- bare Ir(111), surface Ir atom (bonded to 9 Ir, and to C of the adsorbate; 0.1 Å above the adsorbate-free surface's top heavy atom; one of 2 alike) beside reacted CH2 (split into CH (on Ir) and H (on Ir)), coverage 0.98 per nm²: r2SCAN ΔSCF on r2SCAN+rVV10 geometries (remark: other products may be lower) Ir 4f7/2 core-level binding energy relative to E_F (calibrated against one experimental peak) 60.58 eV, XPS chemical shift of Ir 4f7/2 from the substrate component -0.23 eV, initial-state contribution to the Ir 4f7/2 core-level shift relative to the substrate peak -0.30 eV, final-state (screening) contribution to the Ir 4f7/2 binding energy shift from the substrate line 0.07 eV